compound & space group & case & method & result \\
\hline
calcium copper zinc selenide CaCuZn2Se4 & I-42m & under uniaxial strain of -1.2% in the [110] direction & DFT (r2SCAN) & lattice constant a 5.743 Å; lattice constant c 12.07 Å; density 4.591 g/cm³; mean distance to the nearest neighbour 2.477 Å; shortest distance from Cu to its first shell of neighbours 2.414 Å; longest distance from Cu to its first shell of neighbours 2.421 Å \\
TiRb2BrCl5 & I4mm & - & hybrid DFT (HSE06) & lattice constant a 7.236 Å; lattice constant c 10.27 Å; density 2.939 g/cm³; mean distance to the nearest neighbour 2.642 Å; shortest distance from Ti to its first shell of neighbours 2.332 Å; longest distance from Ti to its first shell of neighbours 2.532 Å \\
intermetallic MoCo5 & Cmmm & - & DFT (r2SCAN) & lattice constant a 3.522 Å; lattice constant b 10.93 Å; lattice constant c 3.533 Å; density 9.536 g/cm³; mean distance to the nearest neighbour 2.465 Å; shortest distance from Mo to its first shell of neighbours 2.494 Å \\
intermetallic RhNiCuAl2 & P3m1 & under 3 GPa pressure & DFT (r2SCAN) & lattice constant a 3.963 Å; lattice constant c 5.017 Å; density 6.793 g/cm³; mean distance to the nearest neighbour 2.412 Å; mean distance from the Rh site to its 11 nearest neighbours 2.578 Å \\
intermetallic Ni3AgCuGa3 & Pmm2 & under 8 GPa pressure & DFT (r2SCAN) & lattice constant a 2.685 Å; lattice constant b 7.239 Å; lattice constant c 5.088 Å; density 9.348 g/cm³; mean distance to the nearest neighbour 2.427 Å; shortest distance from Cu to its first shell of neighbours 2.490 Å \\
intermetallic Mo15Co & Pm-3m & under uniaxial strain of +1.5% in the [111] direction & DFT (PBEsol) & lattice constant a 6.237 Å; density 10.26 g/cm³; mean distance to the nearest neighbour 2.688 Å; shortest distance from Co to its first shell of neighbours 2.690 Å; longest distance from Co to its first shell of neighbours 2.737 Å; mean transverse strain -0.478 % \\
intermetallic W6Ni7 & R-3m & +0.5% isotropic strain within the (0001) plane & DFT (r2SCAN) & lattice constant a 4.747 Å; lattice constant c 25.59 Å; density 15.10 g/cm³; mean distance to the nearest neighbour 2.472 Å; shortest distance from Ni to its first shell of neighbours 2.359 Å; longest distance from Ni to its first shell of neighbours 2.869 Å \\
ZrSnSe2Te2 & Cm & -3.6% isotropic strain within the (100) plane & r2SCAN+D3(BJ) & lattice constant a 14.97 Å; lattice constant b 3.716 Å; lattice constant c 6.756 Å; density 6.139 g/cm³; mean distance to the nearest neighbour 2.725 Å; shortest distance from Zr to its first shell of neighbours 2.613 Å \\